| Formula | Symmetry | Theory | Direct absorption onset at α = 1 μm⁻¹ [eV] | Calculated absorption onset relative to the band gap [eV] | Direct absorption onset at α = 10 μm⁻¹ [eV] | Direct-transition absorption coefficient α(589 nm) [per μm] | Photovoltaic efficiency limit of a 0.5 μm film from direct optical transitions [%] |
|---|---|---|---|---|---|---|---|
| NaBaP$_{3}$O$_{9}$·3H$_{2}$O | P-1, triclinic | r²SCAN shifted to the HSE06 gap | 7.86 | 0.64 | 8.97 | 0.00 | 0.0 |
| BaBiAlO$_{4}$ | P2$_{1}$/m, monoclinic | r²SCAN shifted to the HSE06 gap | 4.15 | 0.02 | 4.91 | 0.00 | 0.0 |
| grattarolaite (Fe$_{3}$O$_{3}$(PO$_{4}$)) | - | r²SCAN+U shifted to the HSE06 gap | 3.95 | 0.11 | 4.27 | 0.00 | 0.1 |
| C5H18CeClO10 | P-1 | r²SCAN+rVV10 shifted to the HSE06 gap | 4.47 | 0.00 | 9.07 | 0.00 | 0.0 |
| C$_{8}$H$_{5}$FO$_{4}$ | P2$_{1}$/m, monoclinic | r²SCAN+rVV10 shifted to the HSE06 gap | 4.31 | 0.21 | 4.40 | 0.00 | 0.0 |
| C$_{18}$H$_{20}$Au$_{2}$N$_{8}$ | P-1, triclinic | r²SCAN+rVV10 shifted to the HSE06 gap | 3.95 | 0.13 | 4.49 | 0.00 | 0.1 |
| K3CuCd2F9 | C2/m | r²SCAN shifted to the HSE06 gap | 5.20 | 1.12 | 6.61 | 0.00 | 0.0 |
| SrFeO$_{3}$ | C2/m, monoclinic | r²SCAN+U shifted to the HSE06 gap | 3.83 | 0.05 | 4.24 | 0.00 | 0.2 |
| PbFe$_{3}$(P$_{2}$O$_{7}$)$_{2}$ | P2$_{1}$/c, monoclinic | r²SCAN+U shifted to the HSE06 gap | 4.50 | 0.62 | 6.00 | 0.00 | 0.0 |
| Rb$_{2}$NaRhCl$_{6}$ | P-3m1, trigonal | r²SCAN+rVV10 shifted to the HSE06 gap | 3.67 | 0.26 | 4.83 | 0.00 | 0.7 |
| Rb2Hg3Br8 | C2/m | r²SCAN+rVV10 shifted to the HSE06 gap | 3.71 | 0.23 | 4.03 | 0.00 | 0.5 |
| Zn$_{2}$(O$_{2}$)F$_{4}$ | Cm, monoclinic | r²SCAN+rVV10 shifted to the HSE06 gap | 4.82 | 0.18 | 5.14 | 0.00 | 0.0 |